Computed values

trigonal BiSbI6 (P312) was studied in MACE-MPA-0+D3(BJ) (machine-learned potential), where its shear modulus (Hill average) equals 5.35 GPa, its Young's modulus (Hill average) equals 13.03 GPa, its elastic constant C11 equals 19.94 GPa, its elastic constant C12 equals 4.58 GPa, its elastic constant C13 equals 2.08 GPa and its elastic constant C33 equals 13.42 GPa.

Within PET-MAD-S 1.6 (machine-learned potential), orthorhombic ordered W0.75Mo0.25Si2 (Immm) is found to have a shear modulus (Hill average) of 175.2 GPa and a Young's modulus (Hill average) of 406.9 GPa.